Q: What does r2SCAN give for F segregant at the Ta-terminated Ir(111)/WC-type TaN(0001) coincidence interface (preferred site, area per solute 1.02 nm², surface cell ratio 16:13, relative rotation 13.9°, residual TaN strain 2.7% / 2.7%) (remark: an idealized interface, with no sites tried inside the TaN)?
A: The shortest F-Ta distance from the solute is 2.05 Å, the shortest F-N distance from the solute is 2.43 Å, the Bader charge of the F solute is -0.79 e, the Hirshfeld magnetic moment of the F solute is 0.00 μB and the Voronoi volume of the F solute is 11.4 Å³.